First-principles data

TiSi$_{2}$ [No. 63], randomly distributed O interstitials, 12.1 per 100 lattice sites, begun on the site that a later DFT search found
functional: PBEsol
smallest nearest-neighbour separation between oxygen atoms: 2.43 Å
smallest separation between any oxygen atom and its nearest titanium neighbour: 1.99 Å
smallest separation between any oxygen atom and its nearest silicon neighbour: 1.67 Å
smallest nearest-neighbour separation between titanium atoms: 3.03 Å
smallest separation between any titanium atom and its nearest silicon neighbour: 2.42 Å
smallest nearest-neighbour separation between silicon atoms: 2.29 Å